Simulation summary

CoCp2 adsorbed on GaN(0001), with OH on three in four of the top Ga atoms and H2O on the rest, coverage 0.95 per nm², intact
functional: RPBE-D3//r2SCAN+rVV10
remark: not checked against measurements; the gap nearly closes, so it's sensitive to the cell and method; the slab has an unscreened polarization field; the surface is metastable, as it has a lower form
binding energy to the surface (negative if bound): -0.66 eV

RuO4 adsorbed on Ge(100)-(2×1), with one OH and one H on each dimer, and every OH on the same side of the row, coverage 0.78 per nm², intact
functional: r2SCAN+rVV10 in VASP
remark: not checked against measurements; the gap nearly closes, so it's sensitive to the cell and method; at best metastable, as a reacted form is lower in r2SCAN+rVV10
binding energy to the surface (negative if bound): -0.82 eV

α-cristobalite SiO2(101) surface with 4.9 single silanol groups per nm², band of the bend of OH bonded to Si (mixed with the Si-O stretch of OH bonded to Si; motion of the slab's own bonds; the lower in wavenumber of 2 such; 3 modes per cell) at the reacting site after the step Zn-O-H* + HfCl4 → Zn-O-HfCl3* + HCl (earlier: ZnMe2 binds at O-H and loses Me as CH4, then H2O replaces the grafted group's Me with OH, releasing CH4), A_cell = 1.6 nm²
functional: DFT (PBEsol)
remark: not checked against measurements; the product may have lower forms; rough, from few k-points
IR intensity per cell summed over both in-plane directions: 210 km/mol

MgZnSe2 (P-4m2), Re on Zn's site, an ordered alloy
functional: hybrid DFT (HSE06)
nearest-neighbour Re–Se distance, charge state +3: 2.35 Å
distance of the Re atom from the lattice site, charge +3: 0.01 Å
nearest-neighbour Re–Se distance, charge state +1: 2.42 Å
distance of the Re atom from the lattice site, charge +1: 0.00 Å
nearest-neighbour Re–Se distance, charge state 0: 2.56 Å
distance of the Re atom from the lattice site, charge 0: 0.12 Å

reaction Pt(CH3)(Cp)* → Pt(CH3)* + (Cp)* on Pt(111)
functional: harmonic transition-state theory on optB88-vdW//rev-vdW-DF2
remark: the same calculation in rev-vdW-DF2 missed its lab check on barriers; the saddle has no imaginary mode on a rigid slab
log10 of the site-normalized backward rate constant in s⁻¹ at unit coverages, 300 °C: 9.0

gaseous Zr(OtBu), name: (tert-butoxo)zirconium
functional: G0W0@ωB97X-D3(BJ)//ωB97X-D3(BJ)
remark: not checked against measurements
negative of the energy of occupied level 7 relative to vacuum, counted from the highest, degenerate levels grouped: 13.6 eV
negative of the energy of occupied level 8 relative to vacuum, counted from the highest, degenerate levels grouped: 14.3 eV
negative of the energy of occupied level 9 relative to vacuum, counted from the highest, degenerate levels grouped: 15.7 eV
negative of the energy of occupied level 10 relative to vacuum, counted from the highest, degenerate levels grouped: 16.2 eV
negative of the energy of occupied level 11 relative to vacuum, counted from the highest, degenerate levels grouped: 18.6 eV
negative of the energy of occupied level 12 relative to vacuum, counted from the highest, degenerate levels grouped: 22.7 eV

the reaction CHC(CF3)(O)O* → CHC(CF3)O* + O* on Ir(100)
functional: RPBE//rev-vdW-DF2
remark: the barrier may be too low, as DFT didn't follow the whole path
forward activation barrier from the adsorbed reactant: 0.11 eV

pristine TiN(100), surface N atom (bonded to 5 Ti, and to W of the adsorbate; level with the adsorbate-free surface's top heavy atom) beside reacted WCl6 (split into Cl4W (on N and Ti) and 2 × Cl (on Ti)), surface coverage 0.86 nm⁻²
functional: r2SCAN ΔSCF on r2SCAN+rVV10 geometries
remark: its lab check passed, but had no case like this; other products may be lower
N 1s core-level binding energy (CLBE, Fermi-level reference, aligned to one measured peak): 397.93 eV
XPS chemical shift of N 1s from the substrate component: 0.71 eV
N 1s XPS shift due to initial-state effects, measured from the substrate's own peak: 0.68 eV
N 1s final-state shift vs. the substrate line: 0.03 eV

substitutional Rh at the Al site 2.1 Å below the Al/Co-terminated CoAl(110) surface
functional: BEEF-vdW on rescaled rev-vdW-DF2 geometries
remark: the same calculation in rev-vdW-DF2 missed its lab check on pure metals
E_f(Rh_Al) with respect to solid Rh and Al: 1.98 eV
energy of the impurity at this site relative to the same kind of site 4.1 Å deep (negative means more stable here): -0.20 eV

H3PO4-assisted hydrolysis of the Si–O bond in SiF3-OH in water, associative pathway, 3 additional explicit waters, etchant concentration 1 mol/L
functional: LC-ωPBE-D3(BJ)/SMD//B3LYP-D4
remark: this method missed its lab check; the change with temperature is unreliable
log10 of the Eyring rate constant per bond (s⁻¹) at 80 °C and 1 M etchant: 5.1
log10 of the Eyring rate constant per bond (s⁻¹) at 160 °C and 1 M etchant: 4.6

amorphous In-Zn-O with In:Zn = 2:1, O atom (neighbours Zn at 2.05 Å (which has 4 O), In at 2.09 Å (5 O), In at 2.22 Å (6 O), In at 2.22 Å (6 O); 3.5 Å from the defect) at an O vacancy holding one H (charge -1; as H on metal; the missing O was bonded to 2 In and 1 Zn; nearest metals In at 1.4 Å, In at 2.0 Å, Zn at 3.1 Å, Zn at 3.2 Å and In at 3.7 Å)
functional: HSE06 ΔSCF on r2SCAN geometries
remark: not checked against measurements; a learned potential made the glass; metals trap two of the electrons, and in HSE06 such forms are almost never as stable as charge +1; includes a lasting rearrangement of the glass; without the cell's charged background, about 0.2 eV higher per unit of positive charge
oxygen 1s core-level binding energy minus its mean value in the film without defects: 0.08 eV

one NH3 molecule on free-standing monolayer h-BN with a 16-atom hole (four rings, fused as in pyrene) whose 10 rim atoms each carry one H, the relaxed defect's two sides differ, and one is called the upper, in its physisorption well on the way out below
functional: r2SCAN+rVV10
maximum N-H bond length of the molecule: 1.017 Å
maximum displacement of the membrane atoms: 0.40 Å
total spin magnetic moment: 0.00 μ_B